Calculated properties

Crystal, Symmetry, System, Functional, Remark, Result
U2TlSe6, Immm, -, DFT (LDA), -, electronic density of states near the Fermi level (within about 0.2 eV) 1.645 states/eV per atom; spin polarization near the Fermi level 92.18 %; maximum atom-resolved spin moment 1.669 μB
V2O5, C2/c, at the lattice parameters of Ta2O5, DFT-PBEsol, -, directionally averaged hole effective mass (harmonic mean) 1.949 mₑ
Be2Mg3Se2Te3, R3m, "+2% biaxial strain in the (0001) plane, other dimensions held", DFT-PBEsol, -, directionally averaged hole effective mass (harmonic mean) 0.451 mₑ; strain energy per atom 6.203 meV per atom; mean in-plane stress (negative in compression) 1.874 GPa
WMoS4, P-6m2, -, RPA@r²SCAN, doubtful: it includes the strain energy of another functional's geometry, ΔHf -1.02 eV atom⁻¹